Simulation summary

CaZn2 (Imma, no. 74) was studied in DFT-r2SCAN, where its wavelength (dip in reflectance) equals 720 nm and its reflectance (dip in reflectance) equals 63 %.
CrRuO4 (Cmmm) was studied in r²SCAN+U, where its wavelength (dip in reflectance) equals 480 nm and its reflectance (dip in reflectance) equals 20 %.